Calculations on a 2D sheet of CrSBr (chromium sulfide bromide) with PBEsol yield a net spin moment of 1.0 μ_B/atom.

Calculations on EuO (europium monoxide) (Fm-3m) with PBE+D4+U yield a net spin moment of 3.5 μ_B/atom. In the lab, it shows a saturation moment per atom of 3.4 μB (rock-salt).